First-principles data

sinoite (Si₂ON₂), Cl substituting for O (ClO); r²SCAN; nearest-neighbour distance d_NN of Cl (neighbour: Si), charge -1: 2.44 Å; Cl displacement from the ideal lattice site, charge state -1: 1.87 Å
4H-SiC (P63mc), Cl on C's site, on the 2b site with 4 Si neighbours at a mean 1.88 Å; r²SCAN (remark: this charge state isn't settled); nearest-neighbour distance d_NN of Cl (neighbour: Si), charge +2: 2.26 Å; Cl displacement from the ideal lattice site, charge state +2: 0.01 Å; nearest-neighbour distance d_NN of Cl (neighbour: Si), charge 0: 2.26 Å; Cl displacement from the ideal lattice site, charge state 0: 0.02 Å; nearest-neighbour distance d_NN of Cl (neighbour: Si), charge -1: 2.20 Å; Cl displacement from the ideal lattice site, charge state -1: 0.01 Å